DFT results

initially clean Ag(111) after adsorption of 27.8 F atoms per nm², reaction HF(g) → F(surface) + 1/2 H2(g), 0.86 nm² cell; rev-vdW-DF2//r2SCAN+rVV10 (remark: r2SCAN+rVV10 missed its lab check; a rebuilt layer, which a real surface needn't reach); mean reaction energy (from zero up to this coverage): 0.54 eV
Ga-on-Si substitution near the SiO₂/polar GaN interfaces, 5.9 Å into the amorphous SiO2 from interface 1, the Ga face, (0001), of GaN against SiO2, at a site bonded to 4 O; TASK (remark: one site in one model; one charge is only metastable; the same calculation in HSE06 missed its lab check); transition level above valence band of GaN (0/-1): -0.34 eV
amorphous In-Ga oxide (In:Ga = 1:1), O atom (bonded to 2 In and 1 Ga; 2.83 Å from the defect) at an O vacancy with one H 2.6 Å away (charge -1; as H on metal; the missing O was bonded to 2 In and 1 Ga; the metals nearest to the vacant site are Ga at 1.6 Å, In at 1.9 Å, In at 2.0 Å, Ga at 3.6 Å and In at 3.7 Å); r²SCAN (remark: not checked against measurements; a learned potential made the glass; metals trap two of the electrons, and in HSE06 such forms are almost never as stable as charge +1; without the cell's charged background, about 0.2 eV higher per unit of positive charge; with the core hole its sign may differ); initial-state O 1s binding-energy shift (relative to its element's mean in the defect-free film): -0.28 eV; initial-state O 1s binding-energy shift (relative to the same atom without the defect): -0.11 eV
Y/Mo co-substituted Pca2₁ HfO₂ (Y on 12.5% of cation sites, Mo on 6.25% of cation sites), stress-free, one quasi-random Hf26Y4Mo2O64 cell, uniform polarization reversal with oxygen crossing the cation planes, through Pbcm; r²SCAN (remark: the same calculation in r2SCAN+rVV10 missed its lab check; real films switch at far lower fields); intrinsic coercive field from the path's steepest slope (forward): 19.9 MV/cm; intrinsic coercive field from the path's steepest slope (backward): 20.4 MV/cm
B1 MgO, Re on the Mg site (Re(Mg)), charge +2, 3 unpaired electrons, no free-carrier scattering; PBEsol (partly with r2SCAN force constants) + T-matrix and Boltzmann transport (remark: the same calculation in r2SCAN missed its lab check on dopants that give free carriers; the defect's scattering is probably a little low; leaves out scattering by the defect's spin or reorientation); threshold defect concentration (lowering the lattice thermal conductivity at 300 K by 10%): 1.6e+19 cm⁻³; threshold defect concentration (lowering the lattice thermal conductivity at 300 K by 50%): 2.3e+20 cm⁻³
diamond(111), with one H on each top C atom, reaction C-H* + ZnEt2 → C-ZnEt* + C2H6 (ligand exchange on a hydrogen-ended surface), 0.88 nm² cell; r2SCAN+rVV10 (remark: not checked against measurements); adsorption energy before reaction (negative if bound): -0.48 eV; reaction energy (from the separated reactants to the separated products): -0.24 eV; reaction energy (from the separated reactants to the adsorbed products, before desorption): -0.49 eV; desorption energy of the gaseous product: 0.25 eV
4H-SiC (P63mc), Rh on C's site, 4H polytype, quasi-cubic (k) C site, charge -1, Rh relaxed off the site, no free-carrier scattering, 1e20 defects/cm³; PBEsol (partly with r2SCAN force constants) + T-matrix and Boltzmann transport (remark: the same calculation in r2SCAN missed its lab check on dopants that give free carriers; the defect's scattering is probably a little low; from a small supercell, whose images affect the defect strongly); mean phonon-defect scattering rate from the force-constant change alone (2 THz): 0.26 ns⁻¹; mean phonon-defect scattering rate from the force-constant change alone (3 THz): 1.5 ns⁻¹; mean phonon-defect scattering rate from the force-constant change alone (4 THz): 6.0 ns⁻¹; mean phonon-defect scattering rate from the force-constant change alone (6 THz): 65 ns⁻¹; mean phonon-defect scattering rate from the force-constant change alone (8 THz): 130 ns⁻¹; mean phonon-defect scattering rate from the force-constant change alone (12 THz): 110 ns⁻¹
reaction Al(CH3CH(CH2)CH3)Cl* → AlCl* + CH3CH(CH2)CH3* on Al/Cu-terminated η2-CuAl(001) (axes b < c < a); optB88-vdW//rev-vdW-DF2 (remark: the same calculation in rev-vdW-DF2 missed its lab check; the saddle has no imaginary mode on a rigid slab); activation barrier from the adsorbed reactant: 0.57 eV